1. Cl₃InMg in Pm3̄m: r²SCAN lattice constant a 4.973 Å
2. Pb₃S₂Se in Immm, (100) face, 8.4 Å thick film: HSE06 mean distance to the nearest neighbour 2.740 Å, distance between the film's outermost nuclei 6.535 Å, shortest distance between two atoms 2.711 Å
3. F₂NaO₂V in P2₁, K-on-Na substitution, 1/4 substitution: HSE06 calculated widest gap near the Fermi level 3.973 eV, calculated gap between filled and empty levels 3.973 eV
4. Ge₃S₂SnTe₂ in Pm, Se-on-S substitution (5-fold site), 1/8 substitution: SevenNet-l3i5 (machine-learned potential) substitution energy -0.1 eV
5. Co₄MnPd in P2/m: r²SCAN bulk modulus 176 GPa
6. silica in Im3̄m, B-on-Si substitution, 1/8 substitution: LDA net spin moment of the cell 1 μB, largest spin moment on one atom 0.183 μB
7. BiLuNY in P4/nmm: vdW-DF-cx density of states within about 0.4 eV of the Fermi level 0.131 states/eV per atom
8. F₂K₃NaO₆P₂ in P3̄m1: optB86b-vdW calculated widest gap near the Fermi level 4.744 eV, calculated gap between filled and empty levels 4.744 eV
9. C₂GaZnZr₄ in P6̄m2, Ta-on-Zr substitution (site 1 of 2), 1/16 substitution: MS-B86bl density of states within about 0.4 eV of the Fermi level 0.530 states/eV per atom
10. MoS₂Se₂W in Pmn2₁, Sc-on-W substitution, 1/4 substitution: mBEEF (remark: doubtful: it includes the strain energy of another functional's geometry) substitution energy -0.1 eV
11. MoSe₂Te₄W₂ in P3m1, neutral vacant W site (next to 6 Se), supercell size: 36 atoms: r2SCAN+rVV10 (remark: doubtful: the moment doesn't fit the electron count, so bands are partly filled on this k-mesh) calculated gap between filled and empty levels 0.000 eV
12. Ir₄Mn in I4/m, (001) face, 5.7 Å thick film: HSE06 (remark: not the ground state) magnetic moment 0.5 μB/atom
13. Al₂Ca₃Si₂ in Immm: LDA density of states within about 0.2 eV of the Fermi level 0.299 states/eV per atom
14. Co₃Fe₄Mn in R3̄m, neutral vacant Co site, supercell size: 32 atoms: r2SCAN-L density of states within about 0.4 eV of the Fermi level 0.660 states/eV per atom, spin polarisation near the Fermi level 4.04 %, net spin moment of the cell 71.01 μB, largest spin moment on one atom 3.173 μB
15. PtScY in P6̄2m: PET-OMAD-S (machine-learned potential) shear modulus (Hill average) 29.37 GPa, Young's modulus (Hill average) 79.60 GPa, elastic constant C11 131.8 GPa, elastic constant C12 83.87 GPa, elastic constant C13 66.67 GPa, elastic constant C33 127.7 GPa
16. CaIrO3-type magnesium metasilicate, Hf-on-Mg substitution, 1/12 substitution: SevenNet-0+D3(BJ) (machine-learned potential) substitution energy -0.5 eV
17. MgSe₂ in R3̄m, neutral Se-on-Mg antisite, supercell size: 24 atoms: HSE06 (remark: doubtful: the cell's symmetry or starting geometry may have kept it from a lower structure) calculated widest gap near the Fermi level 0.358 eV, calculated gap between filled and empty levels 0.000 eV
18. S₄V₅ in I4/m, Sn-on-vanadium substitution (7-fold site), 1/15 substitution: LDA density of states within about 0.4 eV of the Fermi level 0.743 states/eV per atom
19. MoTa₂ in C2/m, (100) face, 4.0 Å thick film: N12 work function 3.8 eV
20. MgPdGa in P-62m: LDA density of states within about 0.4 eV of the Fermi level 0.362 states/eV per atom
21. AgAu₂Mn in I4̄m2: LDA magnetic moment 1.1 μB/atom
22. As₂Hf₆Pd in P31m, neutral vacant As site, supercell size: 27 atoms: PBEsol density of states within about 0.4 eV of the Fermi level 0.790 states/eV per atom
23. Ba₂Rh in P3̄m1: HSE06 density of states within about 0.4 eV of the Fermi level 0.544 states/eV per atom
24. Sr3YRhO6 in R-3c: HISS calculated widest gap near the Fermi level 5.127 eV, calculated gap between filled and empty levels 5.127 eV